Formula & Case & Method & Remark & Initial-state chemical shift of the Zn 1s binding energy from its mean in the defect-free film [eV] & Initial-state Zn 1s core-level shift (CLS) from the same atom's binding energy in the pristine structure [eV] \\
\hline
amorphous phase of InGaZnO$_{4}$ (3 K/ps quench) & Zn atom (bonded to 4 O; 3.75 Å from the defect) at an O vacancy (charge +2; the missing O was bonded to 2 In and 1 Ga; nearest metals In at 2.5 Å, In at 2.6 Å, Ga at 2.6 Å, Ga at 3.2 Å and Zn at 3.2 Å) & r2SCAN & not checked against measurements; a learned potential made the glass; without the cell's charged background, about 0.2 eV higher per unit of positive charge; with the core hole its sign may differ & -0.15 & 0.10 \\